First-principles data

A thin film exposing the (11-20) face of RbRuF$_6$ (~8 Å thick, outermost F replaced by Br) was studied in DFT-PBEsol, where its CBM depth below vacuum equals 6.1 eV.